{"formula": "4H-SiC", "sg": "P63mc", "case": "interstitial C, 4H polytype, charge -1, spin 1/2, about Cs symmetry", "xc": "DD-PBE0 on HSE06 geometries", "total net spin on carbon atoms [electrons]": 0.84, "total net spin on silicon atoms [electrons]": 0.16}